GGA-PBEsol predicts that Li migration by the interstitial mechanism in 4H-SiC (P63mc) (path: the lowest for long-range travel within one plane, charge +1) (remark: a rival form or path lies close; not checked against measurements) has a migration volume ΔV_m = ∂E_m/∂P of 1.6 Å^3, a strain derivative of the migration barrier for biaxial strain in the (001) plane (tensile positive) of -16 meV/%, a smallest signed change in migration barrier per unit tensile strain over all orientations, uniaxial stress along [100] of -44 meV/% and a maximum strain derivative of the migration barrier over orientations, uniaxial stress along [100] (tensile strain positive) of 13 meV/%.
r²SCAN gives Ga hopping between interstitial positions in AlN (path: the lowest for long-range travel within one plane, charge +1) (remark: a rival form or path lies close; not checked against measurements) a migration volume ΔV_m = ∂E_m/∂P of 1.7 Å^3, a strain derivative of the migration barrier for biaxial strain in the (001) plane (tensile positive) of 15 meV/%, a smallest signed change in migration barrier per unit tensile strain over all orientations, uniaxial stress along [100] of -7 meV/% and a maximum strain derivative of the migration barrier over orientations, uniaxial stress along [100] (tensile strain positive) of 29 meV/%.
r²SCAN gives vacancy-assisted diffusion of substitutional F on O sites in ferroelectric orthorhombic HfO2 (path: the lowest for long-range travel along one line, charge +3) (remark: the pair may not be bound; a rival form or path lies close; not checked against measurements) a migration volume ΔV_m = ∂E_m/∂P of 1.4 Å^3, a strain derivative of the migration barrier for biaxial strain in the (001) plane (tensile positive) of -15 meV/% and a slope of the hopping barrier versus tensile strain for uniaxial loading along [100] of 20 meV/%.
GGA-PBEsol gives W migration by the interstitial mechanism in HfZrO4 (Pc) (an ordered alloy, path: the lowest for long-range travel along one line, charge +2) (remark: a rival form or path lies close; not checked against measurements) a migration volume ΔV_m = ∂E_m/∂P of -3.7 Å^3, a strain derivative of the migration barrier for biaxial strain in the (001) plane (tensile positive) of 195 meV/% and a slope of the hopping barrier versus tensile strain for uniaxial loading along [100] of -14 meV/%.
GGA-PBEsol predicts that Ta hopping between interstitial positions in Si (path: the lowest for long-range travel, charge 0) (remark: a change of spin could lower the barrier; the same calculation in r2SCAN missed its lab check) has a migration volume ΔV_m = ∂E_m/∂P of 15.1 Å^3, a rate of change of the diffusion barrier with equibiaxial tensile strain in the (001) plane, lowest value over orientations of -106 meV/%, a dE_m/dε for in-plane biaxial strain, (001) plane (ε > 0 in tension, max. over orientations) of -106 meV/%, a smallest signed change in migration barrier per unit tensile strain over all orientations, uniaxial stress along [110] of -51 meV/% and a maximum strain derivative of the migration barrier over orientations, uniaxial stress along [110] (tensile strain positive) of -48 meV/%.
GGA-PBEsol gives W hopping between interstitial positions in Ge (path: the lowest for long-range travel, charge 0) (remark: a change of spin could lower the barrier; a rival form or path lies close; the same calculation in r2SCAN missed its lab check) a migration volume ΔV_m = ∂E_m/∂P of 18.7 Å^3, a rate of change of the diffusion barrier with equibiaxial tensile strain in the (001) plane, lowest value over orientations of -93 meV/%, a dE_m/dε for in-plane biaxial strain, (001) plane (ε > 0 in tension, max. over orientations) of -92 meV/%, a smallest signed change in migration barrier per unit tensile strain over all orientations, uniaxial stress along [110] of -79 meV/% and a maximum strain derivative of the migration barrier over orientations, uniaxial stress along [110] (tensile strain positive) of -10 meV/%.